Calculated properties

transition-state theory on r2SCAN+rVV10 (no better than guessing on published processes) predicts that the initial uptake of HfCl4 after the inhibitor bis(dimethylamino)dimethylsilane (100 Pa; a layer with a one-molecule gap in each cell wherever it stays) on TiN(111) bearing a full monolayer of O on the next N sites, one third of them capped with H, vs. amorphous SiO2 at 4.1 OH/nm² (gas-phase precursor at a pressure of 10 Pa) (remark: this method missed its lab check on sticking probabilities; first steps on ideal surfaces, not a film's selectivity; one patch of a glass that a learned potential made; the slab has a lower form; this approach missed its lab check on selectivity; uptake on SiO2 may be too high; uptake on oxidised TiN is rough) has a log10 of the uptake rate on oxidised TiN over that on SiO2 at 150 °C of 0.1, a log10 of the uptake rate on oxidised TiN over that on SiO2 at 250 °C of 0.5 and a log10 of the uptake rate on oxidised TiN over that on SiO2 at 350 °C of 1.1.